{"compound": "hexagonal MnAs", "method": "r2SCAN", "theoretical density [g cm⁻³]": 6.20, "signed distance to the hull of all other phases (positive above) [meV per atom]": -72, "cohesive energy per atom [eV/atom]": 3.50, "density of states at the Fermi level [per eV per atom]": 0.40, "observed": "density 6.18 g/cm³"}
{"compound": "BiAuSe2", "space_group": "C2/m", "system": "spin polarisation off", "method": "r2SCAN+rVV10", "theoretical density [g cm⁻³]": 9.74, "cohesive energy per atom [eV/atom]": 3.08, "density of states at the Fermi level [per eV per atom]": 0.168}
{"compound": "LiGd2AsS2", "space_group": "Immm", "method": "r2SCAN", "theoretical density [g cm⁻³]": 5.43, "signed distance to the hull of all other phases (positive above) [meV per atom]": 48, "cohesive energy per atom [eV/atom]": 4.98}
{"compound": "Li2CN2", "space_group": "I4/mmm", "method": "r2SCAN+rVV10", "theoretical density [g cm⁻³]": 1.56, "cohesive energy per atom [eV/atom]": 4.89, "observed": "density 1.51 g/cm³ (tetragonal)"}
{"compound": "Pb2YOsO6", "space_group": "C2/m", "method": "r2SCAN", "theoretical density [g cm⁻³]": 9.35, "cohesive energy per atom [eV/atom]": 5.37}
{"compound": "UO2", "space_group": "Fm-3m", "method": "r2SCAN", "theoretical density [g cm⁻³]": 10.96, "cohesive energy per atom [eV/atom]": 7.39, "observed": "density 10.96 g/cm³ (face-centred cubic), cohesive energy 7.303 eV per atom (heats of formation)"}
{"compound": "TaSi2N4", "space_group": "P63/mmc", "method": "PBE", "theoretical density [g cm⁻³]": 5.92, "signed distance to the hull of all other phases (positive above) [meV per atom]": 92, "cohesive energy per atom [eV/atom]": 6.46, "density of states at the Fermi level [per eV per atom]": 0.31}
{"compound": "alpha-AgSbS2", "space_group": "C2/c", "method": "r2SCAN", "theoretical density [g cm⁻³]": 5.02, "signed distance to the hull of all other phases (positive above) [meV per atom]": -10, "cohesive energy per atom [eV/atom]": 3.09, "observed": "density 5.2 g/cm³ (miargyrite)"}
{"compound": "Bi2Sn5Te6Se2", "space_group": "P-3m1", "method": "r2SCAN+rVV10", "theoretical density [g cm⁻³]": 6.83, "signed distance to the hull of all other phases (positive above) [meV per atom]": 33, "cohesive energy per atom [eV/atom]": 3.16}
{"compound": "Cs2Zr(PO4)2", "space_group": "P-3m1", "method": "r2SCAN+rVV10", "theoretical density [g cm⁻³]": 3.78, "signed distance to the hull of all other phases (positive above) [meV per atom]": -31, "cohesive energy per atom [eV/atom]": 5.74}
{"compound": "Cr2SI2", "space_group": "Fddd", "method": "r2SCAN+rVV10", "theoretical density [g cm⁻³]": 4.39, "signed distance to the hull of all other phases (positive above) [meV per atom]": 84, "cohesive energy per atom [eV/atom]": 3.33}
{"compound": "ZrOS", "space_group": "P213", "method": "r2SCAN", "theoretical density [g cm⁻³]": 4.94, "signed distance to the hull of all other phases (positive above) [meV per atom]": -31, "cohesive energy per atom [eV/atom]": 6.63, "observed": "density 4.87 g/cm³ (cubic)"}
{"compound": "CdSc(CO3)2", "space_group": "R-3", "method": "r2SCAN", "theoretical density [g cm⁻³]": 3.68, "cohesive energy per atom [eV/atom]": 5.61}
{"compound": "TlHg2F3", "space_group": "P4/nmm", "method": "PBE", "theoretical density [g cm⁻³]": 8.41, "signed distance to the hull of all other phases (positive above) [meV per atom]": 16, "cohesive energy per atom [eV/atom]": 2.34}
{"compound": "UOCl", "space_group": "P4/nmm", "method": "r2SCAN+U", "theoretical density [g cm⁻³]": 8.49, "signed distance to the hull of all other phases (positive above) [meV per atom]": -97, "observed": "density 8.78 g/cm³ (tetragonal)"}
{"compound": "CuAuIBr", "space_group": "Cmme", "method": "r2SCAN+D3", "theoretical density [g cm⁻³]": 7.27, "signed distance to the hull of all other phases (positive above) [meV per atom]": 62}